Within DFT-r2SCAN, Ba4 Ca2 F25 In4 N1 O1 (Pm) is found to have a net spin moment of 0.0 μ_B/atom. W5N6 (P6322) was studied in DFT-r2SCAN, where its net spin moment equals 0.0 μ_B/atom.